Computed values

Br2InRb (C2/c) | GGA-PBEsol | E_f: -1.27 eV atom⁻¹
S3Sb6Se2Te4 (Cm) | rVV10 | E_f: -0.21 eV atom⁻¹
IrNaS2 (P-3m1) | DFT-LDA (remark: doubtful: it includes the strain energy of another functional's geometry) | E_f: -0.83 eV atom⁻¹
Hf4Rh3Ru (I4/mmm) | HSE (remark: doubtful: it includes the strain energy of another functional's geometry) | E_f: -0.98 eV atom⁻¹
CCoLa (P2_1/c) | DFT-LDA (remark: doubtful: it includes the strain energy of another functional's geometry) | E_f: -0.19 eV atom⁻¹
ordered Ir2Te2.25S0.75 (P1) | r2SCAN-L (remark: doubtful: it includes the strain energy of another functional's geometry) | E_f: -0.21 eV atom⁻¹
Mo6TaTi2 (C2/m) | r2SCAN+SOC (remark: doubtful: it includes the strain energy of another functional's geometry) | E_f: -0.08 eV atom⁻¹
Ge2Nb3 (P4/mbm) | r²SCAN | E_f: -0.50 eV atom⁻¹
Cd4MnS4Se (I-4) | HSE | E_f: -0.86 eV atom⁻¹
Mo8C3P (P422) | r²SCAN | E_f: 0.11 eV atom⁻¹
Lu3MgRh3Zn2 (Amm2) | PET-OMAD-S (machine-learned potential) | E_f: -0.67 eV atom⁻¹
AlIn2Ga5As7Sb (Pm) | SCAN+rVV10 (remark: doubtful: it includes the strain energy of another functional's geometry) | E_f: -0.29 eV atom⁻¹
Ag2CuInSe4Ti (P-42m) | WC (remark: doubtful: it includes the strain energy of another functional's geometry) | E_f: -0.42 eV atom⁻¹
AlIrPdZr (F-43m) | GGA-PBEsol | E_f: -0.85 eV atom⁻¹
CuLa2Sn6 (Amm2) | HSE (remark: doubtful: it includes the strain energy of another functional's geometry) | E_f: -0.55 eV atom⁻¹
AlCuPdZn (F-43m) | r2SCAN+SOC | E_f: -0.46 eV atom⁻¹
Mo4Pd4V7W (I4mm) | GGA-PBEsol | E_f: -0.17 eV atom⁻¹
Br2CdFK (P2_1/m) | HSE | E_f: -1.80 eV atom⁻¹
HfZrSeTe3 (Cm) | rVV10 | E_f: -0.92 eV atom⁻¹
PoTl2 (P3) | DFT-LDA | E_f: -0.16 eV atom⁻¹
As3La4N (Pm-3m) | GGA-PBEsol | E_f: -1.26 eV atom⁻¹
S2Se2TiZr (Cm) | r2SCAN+D3(BJ)-ATM (remark: doubtful: it includes the strain energy of another functional's geometry) | E_f: -1.56 eV atom⁻¹
Al2SSe2 (P1) | PET-MAD-S 1.6 (machine-learned potential) | E_f: -1.09 eV atom⁻¹
Zr6CuGe2 (P-62m) | GGA-PBEsol | E_f: -0.53 eV atom⁻¹